| formula | space group | case | functional | remark | result |
|---|---|---|---|---|---|
| Li2TaNbO6 | R3 | neutral Nb vacancy, 40-atom cell | GGA-PBEsol | - | net μ_spin per cell 5 μB; maximum spin magnetic moment on a single atom 0.819 μB |
| germanium(IV) nitride | I-43d | Sb_Ge, 1 in 12 | DFT-LDA | doubtful | net μ_spin per cell 0.436 μB; maximum spin magnetic moment on a single atom 0.078 μB |
| ordered In0.5Al1.5O3 | R3 | neutral Va_Al (site 3 of 3), 40-atom cell | GGA-PBEsol | - | net μ_spin per cell 2.999 μB; maximum spin magnetic moment on a single atom 0.301 μB |
| Sr2LaRuO6 | R-3 | Hf_La, 1 in 4 | r2SCAN+D3(BJ) | not the ground state; doubtful | net μ_spin per cell 11 μB |
| ZrSiC2 | R3m | In substituting for Si, 1 in 7 | DFT-LDA | doubtful | net μ_spin per cell 0.146 μB; maximum spin magnetic moment on a single atom 0.012 μB |
| silicon diselenide | Ibam | Cl_Se, 4.17% Cl | PBE+D3(BJ) | doubtful: the cell may not be fully relaxed | net μ_spin per cell 0.330 μB; maximum spin magnetic moment on a single atom 0.042 μB |
| Na3BN2 | P21/c | neutral Va_Na (4-fold site), 24-atom cell | r2SCAN meta-GGA | - | net μ_spin per cell 1 μB; maximum spin magnetic moment on a single atom 0.151 μB |
| Zn2SSe | R3m | Bi substituting for Se, 1 in 7 | GGA-PBEsol | doubtful: the moment doesn't fit the electron count, so bands are partly filled on this k-mesh | net μ_spin per cell 0.778 μB; maximum spin magnetic moment on a single atom 0.136 μB |
| MgZnGeO4 | C2/m | N_O (site 1 of 3), 4.17% N | optB88-vdW | - | net μ_spin per cell 1 μB; maximum spin magnetic moment on a single atom 0.497 μB |
| ordered Mg0.5Zn0.5O | P3m1 | P_O (next to 3 Mg and 1 Zn), 1 in 18 | WC | - | net μ_spin per cell 1 μB; maximum spin magnetic moment on a single atom 0.626 μB |
| tungsten telluride | - | Sc_W in a sheet, 1 in 12 | r2SCAN+rVV10 | doubtful | net μ_spin per cell 3 μB |
| Ge2SiN4 | P21/m | C_N (site 3 of 4), 1 in 16 | GGA-PBE | - | net μ_spin per cell 1 μB; maximum spin magnetic moment on a single atom 0.403 μB |
| lithium sulphide | Immm | neutral Va_Li, under +3.6% of biaxial strain in the (110) plane, 24-atom cell | GGA-PBE | doubtful | net μ_spin per cell 0.327 μB; maximum spin magnetic moment on a single atom 0.045 μB |
| Cd3Zn5S4Se4 | P1 | neutral Cd vacancy (site 3 of 3), 32-atom cell | GGA-PBEsol | doubtful | net μ_spin per cell 0.223 μB; maximum spin magnetic moment on a single atom 0.056 μB |
| ordered GaSb0.25As0.75 | P-43m | neutral Ga_As, 32-atom cell | WC | doubtful | net μ_spin per cell 0.126 μB; maximum spin magnetic moment on a single atom 0.026 μB |
| Be2Cd2HgTe5 | Cm | Sb substituting for Te (next to 1 Cd and 3 Hg), 1 in 15 | GGA-PBEsol | doubtful: the moment doesn't fit the electron count, so bands are partly filled on this k-mesh | net μ_spin per cell 0.556 μB; maximum spin magnetic moment on a single atom 0.067 μB |
| NiCu2 | Fm-3m | Al_Ni, 1 in 8 | vdW-DF-cx | doubtful: the moment doesn't fit the electron count, so bands are partly filled on this k-mesh | net μ_spin per cell 0.685 μB; maximum spin magnetic moment on a single atom 0.071 μB |
| 2H-silicon carbide | P63mc | neutral Va_Si, 36-atom cell | r2SCAN meta-GGA | - | net μ_spin per cell 2.001 μB; maximum spin magnetic moment on a single atom 0.366 μB |
| ordered SnS1.5Se0.5 | Imm2 | Al_Sn (next to 5 S and 1 Se), 12.5% Al | DFT-LDA | doubtful | net μ_spin per cell 0.048 μB; maximum spin magnetic moment on a single atom 0.014 μB |
| ordered In0.8Al0.2P | Cm | neutral Va_P (site 1 of 5), 30-atom cell | GGA-PBEsol | doubtful: the moment doesn't fit the electron count, so bands are partly filled on this k-mesh | net μ_spin per cell 0.500 μB; maximum spin magnetic moment on a single atom 0.054 μB |
| ordered In0.5Ga0.5Se0.75Te0.25 | P3m1 | Hg_In (site 1 of 2), 1 in 8 | PBE+D3(BJ) | doubtful: the moment doesn't fit the electron count, so bands are partly filled on this k-mesh | net μ_spin per cell 0.543 μB; maximum spin magnetic moment on a single atom 0.020 μB |
| Zn2HgSeTe2 | P3m1 | Mn substituting for Zn (next to 3 Se and 1 Te), 1 in 8 | GGA-PBEsol | doubtful | net μ_spin per cell 4.97 μB; maximum spin magnetic moment on a single atom 4.227 μB |
| GaAlO3 | R32 | neutral Va_Ga, 40-atom cell | PBE+D3(BJ) | doubtful: the moment doesn't fit the electron count, so bands are partly filled on this k-mesh | net μ_spin per cell 0.618 μB; maximum spin magnetic moment on a single atom 0.125 μB |
| manganese thiochromite | Fd-3m | neutral Cr_Mn, 28-atom cell | GGA-PBEsol | - | net μ_spin per cell 5 μB; maximum spin magnetic moment on a single atom 3.873 μB |
| GeSi2N4 | Cc | neutral Va_Si (site 1 of 2), 28-atom cell | r2SCAN meta-GGA | - | net μ_spin per cell 4 μB; maximum spin magnetic moment on a single atom 0.533 μB |
| ordered AgIn0.5Ga0.5Te2 | I-4 | Ti_Ga, 1 in 5 | HSEsol | - | net μ_spin per cell 1 μB; maximum spin magnetic moment on a single atom 0.919 μB |
| ordered In0.5GaAl0.5O3 | R3 | neutral Va_In, 40-atom cell | GGA-PBEsol | doubtful | net μ_spin per cell 2.999 μB; maximum spin magnetic moment on a single atom 0.390 μB |
| YScInN3 | I4mm | neutral Va_Sc, 30-atom cell | GGA-PBEsol | doubtful: the moment doesn't fit the electron count, so bands are partly filled on this k-mesh | net μ_spin per cell 1.841 μB; maximum spin magnetic moment on a single atom 0.224 μB |
| ordered Ge0.5Si2.5N4 | I-4 | neutral Va_N (next to 1 Ge and 2 Si), 28-atom cell | DFT-LDA | - | net μ_spin per cell 0.999 μB; maximum spin magnetic moment on a single atom 0.155 μB |
| ordered ScIn0.5Ga0.5O3 | R3 | Cd_Ga, 1 in 4 | GGA-PBEsol | - | net μ_spin per cell 0.998 μB; maximum spin magnetic moment on a single atom 0.108 μB |
| calcite-type GaBO3 | R-3c | Sn substituting for Ga, 1 in 8 | DFT-LDA | doubtful: the moment doesn't fit the electron count, so bands are partly filled on this k-mesh | net μ_spin per cell 0.886 μB; maximum spin magnetic moment on a single atom 0.312 μB |
| MgZn5O6 | Cm | neutral Zn vacancy (site 5 of 5), 36-atom cell | GGA-PBE | doubtful: the moment doesn't fit the electron count, so bands are partly filled on this k-mesh | net μ_spin per cell 1.853 μB; maximum spin magnetic moment on a single atom 0.225 μB |